{"formula": "rhombohedral MgHgS2", "sg": "R3m", "case": "using the MgCdS2 cell parameters", "xc": "r2SCAN+rVV10", "theoretical E_gap [eV]": 1.1}
{"formula": "cubic Cs2NaRhCl6", "sg": "Fm-3m", "xc": "DFT (PBEsol)", "formation energy [eV atom⁻¹]": -1.5}
{"formula": "monoclinic BaCuYSe3", "sg": "P21/m", "case": "using the BaCuBiSe3 cell parameters", "xc": "vdW-DF3-opt1", "theoretical minimum vertical band gap [eV]": 0.660}
{"formula": "hexagonal KAgF2", "sg": "P63/mmc", "case": "-1.5% (11-20) biaxial strain", "xc": "r2SCAN meta-GGA", "static dielectric constant": 7}
{"formula": "orthorhombic RbLiBr2", "sg": "Immm", "case": "[100] axis strained by +1.5%, remaining dimensions unchanged", "xc": "r2SCAN+SOC", "theoretical minimum vertical band gap [eV]": 4.768}
{"formula": "tetragonal LaBiO4", "sg": "I41/a", "xc": "r2SCAN+D3(BJ)", "formation energy [eV atom⁻¹]": -2.2}
{"formula": "B2 RuAl", "sg": "Pm-3m", "case": "-4.5% uniaxial strain along [111]", "xc": "r2SCAN-L", "DOS within ~0.2 eV of EF [states/eV per atom]": 0.771, "Fermi-surface average of vF [10⁵ m/s]": 5.571, "intraband plasma frequency ωp (isotropic average) [eV]": 7.823, "intraband plasma energy for polarisation parallel to the basal plane [eV]": 7.764, "c-axis Drude plasma frequency [eV]": 7.941, "orientation-averaged ρλ product [10⁻¹⁶ Ω m²]": 5.601}
{"formula": "tetragonal Cs2SrCdBi2", "sg": "P-4m2", "xc": "SevenNet-l3i5 (machine-learned potential)", "C44 [GPa]": 2.52, "Poisson's ratio from the Hill-averaged bulk and shear moduli": 0.328, "longitudinal wave velocity of the polycrystalline aggregate [km s⁻¹]": 1.581, "transverse acoustic velocity vT in polycrystalline form [km s⁻¹]": 0.801, "Debye temperature ΘD from the average sound velocity [K]": 75.30}
{"formula": "tetragonal ScGeSb", "sg": "P4/nmm", "xc": "vdW-DF-cx", "DOS within ~0.2 eV of EF [states/eV per atom]": 0.646}
{"formula": "hexagonal LiHfNO", "sg": "P-6m2", "xc": "r2SCAN meta-GGA", "volume [Å³/atom]": 12}
{"formula": "SiS2", "sg": "P3221", "xc": "r2SCAN+D3(BJ)-ATM", "static dielectric constant": 8}
{"formula": "rhombohedral Bi6O8S", "sg": "R-3", "xc": "r2SCAN meta-GGA", "directionally averaged hole effective mass (harmonic mean) [m0]": 1.609, "Voigt–Reuss–Hill shear modulus [GPa]": 22.18, "aggregate Young's modulus Y (VRH) [GPa]": 47.27, "C11 [GPa]": 57.80, "C12 [GPa]": -6.50, "C13 [GPa]": 3.18}